Ca$_{2}$Pt$_{3}$AlSi$_{4}$ [C222, no. 21], Ni substituting for Pt (Ni$_{Pt}$) (4-fold site), 1 out of 9
functional: OFR2
remark: doubtful: it includes the strain energy of another functional's geometry
energy of substitution: 1.09 eV

NaBaSrO$_{6}$I [F$\bar{4}$3m, no. 216]
functional: PBEsol
heat of formation: -1.77 eV per atom

Mg$_{2}$YPd$_{3}$ [P4/mmm, no. 123], neutral Y vacancy defect (v$_{Y}$), simulation box of 24 atoms
functional: PBEsol
DOS near E$_{F}$ (about ±0.4 eV): 0.409 states/eV per atom

V$_{2}$CoNiSi$_{2}$ [R$\bar{3}$m, no. 166], neutral antisite Si on the Ni sublattice (Si$_{Ni}$), simulation box of 24 atoms
functional: r2SCAN
mean radial shift ⟨Δr⟩ of the defect's first neighbours (negative if inward): 0.029 angstrom
greatest distance moved by any host atom: 0.154 angstrom

K3CrH6 [Fm-3m], neutral Cr interstitial, 40-atom cell
functional: r2SCAN
net spin magnetization integrated over the cell: 18 μ_B
maximum spin magnetic moment on a single atom: 3.151 μ_B

Li$_{6}$TaNbO$_{8}$ [Pm, no. 6]
functional: r2SCAN
formation energy referenced to the Pmn21 phases of Li$_{3}$NbO$_{4}$ and Li$_{3}$TaO$_{4}$: 0.009 meV/atom

Hf$_{5}$Ga [Cmmm, no. 65], (010) facet, 13.1 Å thick layer
functional: PBEsol
E$_{surf}$: 2.06 J/m²

Ca2Pd3AuGa4 [P-4m2], neutral Pd vacancy (4-fold site), 30-atom cell
functional: HISS
DOS near E$_{F}$ (about ±0.4 eV): 0.388 states/eV per atom

Ti2W4CN5 [P3m1], B substituting for C, 1 in 4
functional: r²SCAN+SOC
remark: doubtful: it includes the strain energy of another functional's geometry
energy of substitution: 1.22 eV

Nb3WC4 [Fmm2]
functional: LDA
theoretical E$_{g}$: 0.00 eV

ZrAu$_{2}$Al [Fm$\bar{3}$m, no. 225], Nb substituting for Zr (Nb$_{Zr}$), 1 out of 8
functional: r²SCAN+rVV10
DOS near E$_{F}$ (about ±0.4 eV): 0.386 states/eV per atom

Ta$_{7}$NbN$_{4}$ [P3m1, no. 156]
functional: r2SCAN
unit-cell edge length a: 3.085 angstrom
unit-cell parameter c: 19.50 angstrom

ScPd5S [P4/mmm], neutral S interstitial, 28-atom cell
functional: HSE06
DOS near E$_{F}$ (about ±0.4 eV): 0.299 states/eV per atom

Y$_{2}$O$_{2}$BrI [P4mm, no. 99]
functional: LDA
elastic stiffness coefficient c$_{33}$: 29.47 GPa
elastic stiffness coefficient c$_{44}$: 15.51 GPa
Poisson's ratio from the Hill-averaged bulk and shear moduli: 0.217

HfTi$_{2}$SiC$_{4}$ [P3m1, no. 156], (11$\bar{2}$0) facet, 6.7 Å thick layer
functional: r2SCAN
theoretical E$_{g}$: 1.04 eV

Zr2NbIn, (110) film, about 12 Å thick, with Pb for the outermost In
functional: MS-B86bl
WF: 4.14 eV

HfV$_{3}$O$_{8}$ [Pmmm, no. 47], In substituting for vanadium (In$_{V}$) (site 1 of 3), 1 out of 9
functional: r2SCAN
energy of substitution: 2.88 eV

Ta2Fe3Co [P63/mmc]
functional: PBEsol
remark: without LO-TO splitting
highest optical phonon frequency at Γ: 352 cm^-1

AuCu5 [Cmmm], (100) surface, 5.5 Å film
functional: rMS-RPBEl
DOS near E$_{F}$ (about ±0.2 eV): 0.406 states/eV per atom

Na2CrO4 [I-42m], (100) surface, 8.3 Å film
functional: HSE06
IP: 7.92 eV

VHfNbC$_{3}$ [P3m1, no. 156], (11$\bar{2}$0) facet, 9.4 Å thick layer
functional: HSE06
theoretical E$_{g}$: 0.00 eV

In4Ga3AlP8 [Pm], neutral Ga vacancy (site 2 of 3), 32-atom cell, from the pure elements
functional: r²SCAN+D3(BJ)-ATM
formation energy E$_{f}$: 4.59 eV

GeS$_{2}$ [P4$_{2}$/nmc, no. 137], I substituting for S (I$_{S}$), 1 out of 16
functional: MACE-MPA-0+D3(BJ) (machine-learned potential)
energy of substitution: 0.58 eV

Cs$_{4}$PtO$_{4}$ [C2/m, no. 12], (010) facet, 9.9 Å thick layer
functional: PBEsol
DOS near E$_{F}$ (about ±0.2 eV): 1.222 states/eV per atom

HfSnS$_{3}$Te [Cm, no. 8], neutral Hf vacancy defect (v$_{Hf}$) (4-fold site), simulation box of 24 atoms
functional: vdW-DF-C09
DOS near E$_{F}$ (about ±0.4 eV): 0.085 states/eV per atom

Ni$_{3}$CuAl$_{4}$ [Im$\bar{3}$m, no. 229], neutral antisite Cu on the Al sublattice (Cu$_{Al}$), simulation box of 32 atoms
functional: r2SCAN
mean radial shift ⟨Δr⟩ of the defect's first neighbours (negative if inward): 0.026 angstrom
greatest distance moved by any host atom: 0.043 angstrom

Ti$_{3}$Mo$_{2}$Co [P4/mmm, no. 123], neutral antisite Ti on the Co sublattice (Ti$_{Co}$), supercell size: 24 atoms, reference: pure elements
functional: PET-OMat-S (machine-learned potential)
formation energy E$_{f}$: 1.22 eV

Sr$_{2}$PdAg [P4/mmm, no. 123], (110) facet, 7.9 Å thick layer
functional: HISS
WF: 2.70 eV

In$_{3}$AlAsSb$_{3}$ [C2, no. 5], neutral antisite Al on the As sublattice (Al$_{As}$), supercell size: 48 atoms, reference: pure elements
functional: HSE06
remark: doubtful: it includes the strain energy of another functional's geometry
formation energy E$_{f}$: 2.43 eV

Mo3S2SeTe3 [Cm], sheet, 1 layer
functional: rVV10
heat of formation: -0.39 eV per atom

RhCo$_{8}$S$_{8}$ [I4/mmm, no. 139], Zn substituting for Co (Zn$_{Co}$), 1 out of 16
functional: LDA
DOS near E$_{F}$ (about ±0.4 eV): 0.472 states/eV per atom

monoclinic InNbO$_{4}$, Ru substituting for In (Ru$_{In}$), 1 out of 4
functional: AK13
theoretical electronic gap between occupied and empty levels: 0.853 eV